Compound  System  Theory  Remark  Intrinsic Ec from the steepest slope of the path (forward) [MV/cm]  Ec,int from the path's maximum slope, backward direction [MV/cm]
polar o-phase ZrO₂ with Ge replacing 6.25% of the cations plane by plane, in adjacent cation planes normal to its b axis  stress-free, Zr30Ge2O64 cell, uniform polarization reversal with the polar and spacer layers swapping roles  LDA  the same calculation in r2SCAN+rVV10 missed its lab check; real films switch at far lower fields  10.7  10.4